DFT results

| Crystal | Case | Theory | Result |
|---|---|---|---|
| hydroxylated anatase TiO2(001), with 4.7 terminal OH per nm² | recoil ejection of O from the surface, kick along the outward normal to the O atom, which has 2 O-Ti bonds to the surface and lies 1.62 Å below the highest atom, 1.28 nm² cell at 0 K, one trajectory after a recoil of 10.4 eV | r²SCAN molecular dynamics | upward displacement of the O atom at 4.92 fs 0.54 angstrom; upward displacement of the O atom at 10.56 fs 1.07 angstrom; upward displacement of the O atom at 16.55 fs 1.51 angstrom; upward displacement of the O atom at 25.43 fs 2.00 angstrom; upward displacement of the O atom at 37.43 fs 2.51 angstrom; upward displacement of the O atom at 52.43 fs 3.00 angstrom |
| bare tetragonal SrTiO3(001), TiO2-ended | recoil ejection of O from the surface, kick along the outward normal to the O atom, which has 2 O-Sr and 2 O-Ti bonds to the surface and is outermost, 1.21 nm² cell at 0 K, one trajectory after a recoil of 10.23 eV | r²SCAN molecular dynamics | upward displacement of the O atom at 4.9 fs 0.54 angstrom; upward displacement of the O atom at 10.1 fs 1.07 angstrom; upward displacement of the O atom at 15.01 fs 1.52 angstrom; upward displacement of the O atom at 22.09 fs 2.04 angstrom; upward displacement of the O atom at 30.63 fs 2.57 angstrom; upward displacement of the O atom at 41.09 fs 3.08 angstrom |
| fluorinated m-ZrO2(001), 7.5 F nm⁻² in bridging sites | recoil ejection of O from the surface, single recoil event of 12.27 eV, O knocked outward at 0° to the surface normal, starting 1.75 Å below the highest atom, 3 O-Zr bonds to the substrate, 1.07 nm² supercell at 0 K | r²SCAN molecular dynamics | upward displacement of the O atom at 4.48 fs 0.54 angstrom; upward displacement of the O atom at 9.2 fs 1.08 angstrom; upward displacement of the O atom at 13.49 fs 1.52 angstrom; upward displacement of the O atom at 19.48 fs 2.05 angstrom; upward displacement of the O atom at 26.56 fs 2.59 angstrom; upward displacement of the O atom at 33.38 fs 3.03 angstrom |
| bare alpha-Al2O3(0001) | recoil ejection of O from the surface, PKA: O, 3 O-Al bonds to the surface, depth 0.14 Å below the highest atom, recoil energy 15.08 eV at polar angle 50° from the outward normal, random unblocked azimuth, 1.37 nm² cell, 0 K, single MD trajectory | r²SCAN molecular dynamics | upward displacement of the O atom at 6.21 fs 0.53 angstrom; upward displacement of the O atom at 12.51 fs 1.03 angstrom; upward displacement of the O atom at 19.26 fs 1.52 angstrom; upward displacement of the O atom at 26.87 fs 2.04 angstrom; upward displacement of the O atom at 35.14 fs 2.57 angstrom; upward displacement of the O atom at 42.84 fs 3.03 angstrom |